Ga2MnGeN4 in Pmn2_1 by hybrid DFT (HSE06) => maximum on-site magnetic moment 4.04 Bohr magnetons, saturation magnetization 0.00 T, energy by which FM order is favored over the best competing order -8 meV per magnetic atom